Formula; Space group; Theory; Result
Ag3MoO3F3; R3; r²SCAN; B_0 62 GPa
AlHf4C3; P6_3/mmc, hexagonal; r²SCAN; "modulus of rigidity (G) 144 GPa; modulus of elasticity in tension 340 GPa"